Simulation summary

O$_8$SnTi$_3$ (Immm, no. 71) by HSE06 hybrid DFT (remark: doubtful: the cell and its end members may not have kept one structure) → mixing energy relative to TiO$_2$ and SnO$_2$ in the P42/mnm structure 26.86 meV per atom